Ga2Al4P5As (P3m1, #156) was studied in GGA-PBEsol, where its ΔHf equals -0.49 eV per atom. Within AK13, BaSrCd2F8 (Cm) is found to have an average electron effective mass of 0.88 mₑ. Within HSE06, Fe6AlGaSi4 (I4/mmm) is found to have a polycrystalline transverse sound velocity of 4.658 km/s and a Debye temperature from elastic wave velocities of 705.1 K. Within WC, PtCoO2 (R-3m, #166) (remark: doubtful: the average over energy may be far from the value at the Fermi level itself, and can even change the other way) is found to have a D(E) averaged from about 0.2 eV below to about 0.2 eV above EF of 0.177 states/eV per atom. Within GGA-PBEsol, LiHf2N3 (P-3m1, #164) (remark: without LO-TO splitting) is found to have an ω_max(Γ) of 651 cm^-1. Within r²SCAN, ordered Hf0.75Zr0.25O2 (P-4m2, #115) (-0.75% biaxial strain parallel to (100)) is found to have an energy difference ΔE with respect to the unstrained lattice of 1.198 meV/atom and a ⟨σ∥⟩ (tension positive) of -2.327 GPa. Within r2SCAN+SOC, Cd4SnSe5 (I4/mmm, #139) is found to have a D(E) averaged from about 0.2 eV below to about 0.2 eV above EF of 0.137 states/eV per atom. MgPd2As (Fm-3m, #225) was studied in GGA-PBEsol, where its atomic volume equals 15.4 Å³ per atom. Within PET-OMat-S (machine-learned potential), Sc2AlGaN4 (R3m, #160) is found to have a ΔHf of -1.25 eV per atom. InGaNAs (R3m) (-3% biaxial strain in the (0001) plane) was studied in MACE-MPA-0 (machine-learned potential) (remark: without LO-TO splitting), where its ω_max(Γ) equals 455 cm^-1. ZnHfS2O (Cc) was studied in HSE06, where its atomic volume equals 17.5 Å³ per atom. Ti5In (P4/mmm) was studied in r2SCAN+SOC, where its ΔHf equals -0.06 eV per atom.